Calculated properties

formula & symmetry & system & functional & remark & effective mass of electrons [mₑ] \\
\hline
AlBN$_2$ & P$\bar{4}$m2 & - & PBEsol & - & 0.42 \\
Li$_2$GaAlO$_4$ & C2/m & +3% biaxial strain in the (010) plane, other dimensions held & PBEsol & - & 0.44 \\
ScTlS$_2$ & P6$_3$/mmc & -1.2% biaxial strain in the (10-10) plane & TPSS & doubtful & 1.19 \\
CoCl$_2$ & P$\bar{3}$m1 & on the lattice of CoBr2 & rVV10 & doubtful & 5.95 \\
GaAlAs$_2$ & P3m1 & on the lattice of GaAlP2 & PBE & - & 0.30 \\
Ga3AlAs4 & Pmm2 & +2% biaxial strain in the (100) plane & MS2 & - & 0.07 \\
Pb3ZrTi2O9 & Pmm2 & - & r2SCAN & doubtful & 1.22 \\
ZrTiO$_4$ & Cmmm & -0.5% biaxial strain in the (001) plane & vdW-DF-C09 & doubtful & 0.90 \\
Hf$_3$Sn$_3$N$_8$ & R$\bar{3}$m & -2% biaxial strain in the (11-20) plane & PBEsol & doubtful: the gap is so narrow that the bands may be inverted & 0.14 \\
Ga$_3$AlSb$_4$ & Pmm2 & -0.75% uniaxial strain along [010] & mBJ & - & 0.15 \\
Sc2YAlO6 & R3 & - & LDA & - & 2.90 \\
WMo$_3$S$_8$ & Pmm2 & +2% biaxial strain in the (010) plane, other dimensions held & GFN1-xTB (tight binding) & doubtful: it relaxed to a cell whose proportions differ from the given one's by over 8% & 0.79 \\